Q: What does HISS give for In on Hf's site near the interface of amorphous HfO2 on amorphous In3GaZn2O8 (5.7 Å into the amorphous HfO2 from interface 1, at a site bonded to 6 O) (remark: one site in one model; shallow levels aren't counted)?
A: The equilibrium charge state for E$_F$ = E$_{VBM}$ of a-In$_3$GaZn$_2$O$_8$ is 0.00 e and the equilibrium charge state at E$_F$ = E$_C$ in a-In$_3$GaZn$_2$O$_8$ is -1 e.